First-principles data

Q: What does r2SCAN+rVV10 with HSE06 band edges give for Li(In) in orthorhombic lithium selenoindate?
A: The E(-/2-) - E_VBM is 1.44 eV and the E_CBM - E(-/2-) is 1.22 eV.

Task: estimate the DFT-HSE06 result for Hf(Y) in diyttrium triselenide (Y2Se3) in Fddd, No. 70 (Wyckoff site 16g, x = 0.12, y = 0.12, z = 0.04).
Answer: E(+/0) - E_VBM 2.05 eV and E_CBM - E(+/0) 0.03 eV

Task: estimate the DFT-HSE06 result for V(O) in Lu4Zr3O12 in P1, No. 1 (position 1a, x/a = 0.57, y/b = 0.12, z/c = 0.46) (remark: further charges may be stable).
Answer: E(2+/+) - E_VBM 3.84 eV, E_CBM - E(2+/+) 2.11 eV, E(+/0) - E_VBM 4.21 eV, E_CBM - E(+/0) 1.74 eV, E(0/-) - E_VBM 5.14 eV and E_CBM - E(0/-) 0.81 eV

Task: estimate the DFT-HSE06 result for the V(O)–V(O) pair in quartz (silicon(IV) oxide) in P3221, No. 154.
Answer: E(0/-) - E_VBM 7.33 eV and E_CBM - E(0/-) 0.46 eV

Q: What does DFT-HSE06 give for As(S) in β-gallium monosulfide?
A: The E(0/-) - E_VBM is 0.59 eV and the E_CBM - E(0/-) is 1.75 eV.

Q: What does r2SCAN+rVV10 with HSE06 band edges give for F on Te's site in AgCd2AlTe4 in I-42m?
A: The E(+/-) - E_VBM is 0.95 eV and the E_CBM - E(+/-) is 0.87 eV.

Task: estimate the DFT-HSE06 result for Se on As's site in Sr3Si2As4 in C2/c (site 8f at 0.24 0.43 0.25).
Answer: E(+/0) - E_VBM 1.47 eV and E_CBM - E(+/0) 0.03 eV

Q: What does r2SCAN with HSE06 band edges give for Hf(Sc) in scandium(III) selenite (Sc2(SeO3)3) in P63/m, No. 176?
A: The E(+/-) - E_VBM is 4.02 eV and the E_CBM - E(+/-) is 1.69 eV.